Simulation summary

Calculations on PdPt2BiTe (P21/m, monoclinic) with PBEsol yield a volume of 20.4 Å³/atom.
With r2SCAN, we obtain for ScPb2TaO6 (P21/c, monoclinic) a volume of 13.3 Å³/atom.
Calculations on HfPd8 (I4/mmm, tetragonal) with HSE06 yield a volume of 15.4 Å³/atom.
With r2SCAN, we obtain for Ta3W6Mo2 (C2/m) a volume of 16.3 Å³/atom.
Calculations on Cr3WTi2C6 (C2/m) with PET-OMat-S (machine-learned potential) yield a volume of 9.5 Å³/atom.
Calculations on MnInAl2 (I4/mmm, tetragonal) with HSE12s (remark: doubtful) yield a volume of 18.9 Å³/atom.
Calculations on In4AlAs3Sb2 (Imm2, orthorhombic) with MACE-MPA-0 (machine-learned potential) yield a volume of 30.8 Å³/atom.
With HSE06, we obtain for La3CuPbS7 (P63, hexagonal) a volume of 23.8 Å³/atom.